Calculated properties

Crystal; Symmetry; Case; Theory; Result
CsCl-type RuGa(110) slab; -; slab: large; BEEF-vdW, on RPBE's structures; ΔE_ads of H* (DFT, BEEF-vdW) -0.23 eV
ScAu2Ga(010) slab; Cmcm; slab: large; BEEF-vdW, on RPBE's structures; "ΔE_ads of H* (DFT, BEEF-vdW) -0.11 eV; ΔE_ads of S* (DFT, BEEF-vdW) -1.31 eV; difference in adsorption energies ΔE_ads(H) − ΔE_ads(S) at the BEEF-vdW level 1.20 eV"
IrBi2(100) slab; Pa-3; slab: large; BEEF-vdW, on RPBE's structures; "ΔE_ads of H* (DFT, BEEF-vdW) -0.04 eV; ΔE_ads of S* (DFT, BEEF-vdW) -0.15 eV; difference in adsorption energies ΔE_ads(H) − ΔE_ads(S) at the BEEF-vdW level 0.11 eV"
ZrGa2Ge(001) slab; Amm2; -; BEEF-vdW, on RPBE's structures; "ΔE_ads of H* (DFT, BEEF-vdW) -0.01 eV; ΔE_OH* (BEEF-vdW) -0.29 eV; hydrogen adsorption energy minus OH adsorption energy calculated with the BEEF-vdW functional 0.28 eV"
ordered TiGe0.25Si1.75(312) slab; I2_12_12_1; -; BEEF-vdW, on RPBE's structures; "ΔE_ads of H* (DFT, BEEF-vdW) -0.17 eV; ΔE_ads of N* (DFT, BEEF-vdW) -1.36 eV; difference in adsorption energies ΔE_ads(H) − ΔE_ads(N) at the BEEF-vdW level 1.19 eV"
HfTi4N5; I4/m; (001) surface, slab: large; BEEF-vdW, on RPBE's structures; ΔE_ads of H* (DFT, BEEF-vdW) -0.03 eV
IrPd7Bi2Sb6(10-10) slab; P-3m1; -; BEEF-vdW, on RPBE's structures; "ΔE_ads of H* (DFT, BEEF-vdW) -0.18 eV; ΔE_ads of S* (DFT, BEEF-vdW) -0.52 eV; difference in adsorption energies ΔE_ads(H) − ΔE_ads(S) at the BEEF-vdW level 0.34 eV"
epsilon-NiIn(0001) slab; P6/mmm; slab: large; BEEF-vdW, on RPBE's structures; "ΔE_ads of H* (DFT, BEEF-vdW) -0.61 eV; ΔE_ads of S* (DFT, BEEF-vdW) -1.86 eV; difference in adsorption energies ΔE_ads(H) − ΔE_ads(S) at the BEEF-vdW level 1.25 eV"
Co2TiGe; Fm-3m; (110) surface, slab: large; BEEF-vdW, on RPBE's structures; "ΔE_ads of H* (DFT, BEEF-vdW) -0.63 eV; ΔE_ads of N* (DFT, BEEF-vdW) -1.42 eV; difference in adsorption energies ΔE_ads(H) − ΔE_ads(N) at the BEEF-vdW level 0.79 eV"
IrPd21Ge8Te6(001) slab; Cm; -; BEEF-vdW, on RPBE's structures; "ΔE_ads of H* (DFT, BEEF-vdW) 0.45 eV; ΔE_ads of S* (DFT, BEEF-vdW) 0.09 eV; difference in adsorption energies ΔE_ads(H) − ΔE_ads(S) at the BEEF-vdW level 0.36 eV"
TiNbSi4(311) slab; F222; slab: large; BEEF-vdW, on RPBE's structures; ΔE_ads of H* (DFT, BEEF-vdW) -0.13 eV
Mn4Al4Ge(001) slab; P4/nmm; slab: large; BEEF-vdW, on RPBE's structures; "ΔE_ads of H* (DFT, BEEF-vdW) -0.40 eV; ΔE_ads of S* (DFT, BEEF-vdW) -1.11 eV; difference in adsorption energies ΔE_ads(H) − ΔE_ads(S) at the BEEF-vdW level 0.71 eV"
PtSbTe(100) slab; P2_13; slab: large; BEEF-vdW, on RPBE's structures; "ΔE_ads of H* (DFT, BEEF-vdW) -0.06 eV; ΔE_CO* (BEEF-vdW) -0.41 eV; hydrogen adsorption energy minus CO adsorption energy calculated with the BEEF-vdW functional 0.35 eV"
YAu3Zn2(0001) slab; P-3m1; -; BEEF-vdW, on RPBE's structures; "ΔE_ads of H* (DFT, BEEF-vdW) 0.37 eV; ΔE_CO* (BEEF-vdW) -0.27 eV; hydrogen adsorption energy minus CO adsorption energy calculated with the BEEF-vdW functional 0.65 eV"
Pd2B(110) slab; Pnnm; slab: large; BEEF-vdW, on RPBE's structures; "ΔE_ads of H* (DFT, BEEF-vdW) -0.06 eV; ΔE_ads of S* (DFT, BEEF-vdW) -1.00 eV; difference in adsorption energies ΔE_ads(H) − ΔE_ads(S) at the BEEF-vdW level 0.93 eV"
Ti3Ga2Al(103) slab; P4/mmm; slab: large; BEEF-vdW, on RPBE's structures; "ΔE_ads of H* (DFT, BEEF-vdW) -0.76 eV; ΔE_ads of N* (DFT, BEEF-vdW) -1.94 eV; difference in adsorption energies ΔE_ads(H) − ΔE_ads(N) at the BEEF-vdW level 1.18 eV"